WMn₂O₅ [C2/m, No. 12] was studied in r²SCAN+U, where its net magnetic moment μ equals 0.0 μB per atom.
Within DFT (r2SCAN), Pt₃Co₁₃ [Imm2, No. 44] is found to have a net magnetic moment μ of 1.6 μB per atom.
FeTa3N6 [P-1] was studied in DFT (r2SCAN), where its net magnetic moment μ equals 0.0 μB per atom.
Within DFT (r2SCAN), TlYbZnCl7 [P-1] (remark: the magnetic order is undecided) is found to have a net magnetic moment μ of 0.1 μB per atom.
ZrMnO₃ [R3c, No. 161] was studied in r²SCAN+U, where its net magnetic moment μ equals 0.0 μB per atom.
Within r²SCAN+rVV10, CoCu₂Se₃ [Cm, No. 8] (remark: the magnetic order is undecided) is found to have a net magnetic moment μ of 0.0 μB per atom.
Within r²SCAN+U, Mn₂ZnCu₄O₈Te [C2/m, No. 12] is found to have a net magnetic moment μ of 0.0 μB per atom.
TiZr₂InN₅ [P2₁, No. 4] was studied in DFT (r2SCAN), where its net magnetic moment μ equals 0.0 μB per atom.
AgVP2O7 [P21/c] was studied in r²SCAN+U, where its net magnetic moment μ equals 0.2 μB per atom.
Fe3Al [Pm-3m] was studied in DFT (r2SCAN), where its net magnetic moment μ equals 1.9 μB per atom. In experiments on Fe3Al (Fm-3m), the saturation moment per atom is 1.3 μB.
Within r²SCAN+D4, S [Pa3̄, No. 205] is found to have a net magnetic moment μ of 0.0 μB per atom.
HfGaSbO₆ [Pc, No. 7] was studied in r²SCAN+rVV10, where its net magnetic moment μ equals 0.0 μB per atom.
Mo3N4 [P-31m] was studied in DFT (r2SCAN) (remark: the magnetic order is undecided), where its net magnetic moment μ equals 0.0 μB per atom.
Within DFT (r2SCAN), Al₅Mn₈V₁₁ [P4/nmm, No. 129] is found to have a net magnetic moment μ of 0.5 μB per atom.
Within DFT (r2SCAN), MnNaK₂H₆ [P3̄m1, No. 164] (remark: the magnetic order is undecided) is found to have a net magnetic moment μ of 0.0 μB per atom.
SnIr2O6 [P-31m] was studied in r²SCAN+rVV10 (remark: the magnetic order is undecided), where its net magnetic moment μ equals 0.2 μB per atom.
Within SCAN, MnNb2O3 [P4/mmm] is found to have a net magnetic moment μ of 0.0 μB per atom.
CuS₂C₂N₂ [P1̄, No. 2] was studied in r²SCAN+rVV10, where its net magnetic moment μ equals 0.0 μB per atom.
Ga4Ge3 [C2/c] was studied in DFT (r2SCAN), where its net magnetic moment μ equals 0.0 μB per atom.
Sn₄Pa₂O₉ [I4/m, No. 87] was studied in DFT (r2SCAN), where its net magnetic moment μ equals 0.0 μB per atom.
VLa₂O₅ [P2₁/c, No. 14] was studied in r²SCAN+U, where its net magnetic moment μ equals 0.0 μB per atom.
Within DFT (r2SCAN), Pd₂Te [Pnma, No. 62] is found to have a net magnetic moment μ of 0.0 μB per atom.
Within r²SCAN+rVV10, Y₈C₂₄N₄₀ [P3, No. 143] is found to have a net magnetic moment μ of 0.0 μB per atom.
Within DFT (r2SCAN), Ti3Cr2MnGe3 [Amm2] is found to have a net magnetic moment μ of 0.6 μB per atom.
Within DFT (r2SCAN), Ti₅N₄ [I4/m, No. 87] (remark: the magnetic order is undecided) is found to have a net magnetic moment μ of 0.0 μB per atom.
Within r²SCAN+rVV10, Au₂CoTe₅ [P1̄, No. 2] (remark: the magnetic order is undecided) is found to have a net magnetic moment μ of 0.0 μB per atom.
Within r²SCAN+rVV10, BF₃ [P6₃/m, No. 176] is found to have a net magnetic moment μ of 0.0 μB per atom.
Within r²SCAN+U+rVV10, Fe₁₀O₁₅H₂Br₂ [C2, No. 5] is found to have a net magnetic moment μ of 0.0 μB per atom.
Within r²SCAN+rVV10, Sn₂Au₂O₃ [P4/nmm, No. 129] is found to have a net magnetic moment μ of 0.0 μB per atom.
Within DFT (r2SCAN), Pt₄Ni₉Ti₁₁ [C2/c, No. 15] is found to have a net magnetic moment μ of 0.0 μB per atom.
Within DFT (r2SCAN), Sc3GaO4 [P4/mmm] is found to have a net magnetic moment μ of 0.0 μB per atom.
Within r²SCAN+U, VMnMg₂O₄ [R3̄m, No. 166] is found to have a net magnetic moment μ of 0.0 μB per atom.